Calculations on Zr2Mn3Si (space group P63/mmc) with r2SCAN yield a mass per unit volume of 6.39 g cm⁻³, an E_compound − E_competing phases of 68 meV per atom, an atomization energy per atom of 4.69 eV per atom and a D(EF) of 0.62 per eV per atom.
Calculations on Gd4IrTe3 (space group P21/m) with r²SCAN+rVV10 yield a G of 29 GPa and a Young's modulus of 74 GPa.
Calculations on tetragonal Co-Ni-Pt compound Co5Ni3Pt7 (space group No. 107) with r2SCAN yield a site magnetic moment (max.) of 2.21 Bohr magnetons, a saturation magnetisation μ_0M_s of 0.91 T, an absolute DOS spin polarization at EF of 64 % and an energy by which FM order is favored over the best competing order of 8 meV per magnetic atom.
Calculations on monoclinic yttrium tin niobium oxide (YSnNbO6) (space group No. 14) with r2SCAN yield a heat of formation of -2.88 eV per atom.
With r²SCAN+rVV10, we obtain for a (011) slab of orthorhombic sodium tantalum nitride (NaTaN2) (space group No. 33) (remark: may be polar) an E_surf of 1.96 J/m2.
With r2SCAN, we obtain for monoclinic cesium tin selenide (Cs2SnSe3) (space group No. 12) a mass per unit volume of 4.18 g cm⁻³, an E_compound − E_competing phases of -32 meV per atom and an atomization energy per atom of 3.14 eV per atom.
With RPBE, we obtain for a (112) slab of orthorhombic Ca-Mg-Pd compound Ca2MgPd2 (space group No. 71) (remark: on (112), next to Pd) an Ea(H2(g) dissociative adsorption, RPBE) of 0.38 eV and a H2 dissociation TS energy (RPBE) of 0.38 eV.
Calculations on rhombohedral sodium lanthanum titanate (NaLaTi2O6) (space group No. 155) with G0W0 with spin-orbit coupling yield a theoretical band gap of 3.80 eV.